First-principles data

compound & space group & case & method & strain energy per atom [meV atom⁻¹] & uniaxial stress σ (positive in tension) [GPa] \\
\hline
monoclinic ordered Sc$_{0.5}$In$_{0.25}$Al$_{0.25}$N & Pm & -1% uniaxial strain along [010] & r2SCAN & 0.679 & -1.645 \\